Task: estimate the PBE+SOC result for trigonal Mg-Cd compound MgCd (space group P3m1, no. 156) (biaxially strained by +4.5% in the (0001) plane, cell otherwise fixed) (remark: doubtful: the k-mesh, or the interpolation on it, may be too coarse).
Answer: density of states within about 0.2 eV of the Fermi energy 0.436 states/eV per atom